Crystal  Space group  Case  Theory  Remark  Result
SnSSe  P-3m1, #164  -  PBE+D3(BJ)  -  enthalpy of formation -0.46 eV per atom
BaCl2  Pnma, #62  under biaxial strain of -1.5% in the (100) plane  rSCAN  doubtful  hole effective mass (harmonic mean over directions) 1.310 m_e
TaNbN  P3m1  -  DFT-PBEsol  -  unit cell dimension a 3.100 angstrom; unit-cell parameter c 4.802 angstrom; D_calc 11.96 g cm⁻³; mean nearest-neighbour (NN) spacing 2.152 angstrom
Sr2ZnN2  I4/mmm, #139  biaxially strained by +2% in the (100) plane, cell otherwise fixed  GLLB-SC  -  calculated energy gap 2.19 eV
LaFe3B4O12  R32  +1.5% biaxial strain in the (0001) plane, other dimensions held  DFT-HSE06  not the ground state  largest local magnetic moment (spin contribution) 4.288 μ_B
Cd2SnGeO6  R3  -  mBJ  -  calculated minimum direct band gap 2.619 eV
CuCl2  -  sheet, -1.5% uniaxial strain in its plane, at right angles to a shortest lattice vector  WC  doubtful  magnetization M 0.04 μB per atom
Li2MnVO5  P4/nmm, #129  -  PBE+U  -  magnetization M 0.44 μB per atom